Calculated properties

| compound | symmetry | theory | film's extinction coefficient k at 365 nm | film's refractive index n at 365 nm |
|---|---|---|---|---|
| Hf3TiNi2Pd2Ge4 | Cmm2 | r2SCAN with the gap of HSE06, with independent particles | 2.57 | 3.75 |
| skutterudite Ge3Ir2Se3 | - | r2SCAN with the gap of HSE06, with independent particles | 1.71 | 4.62 |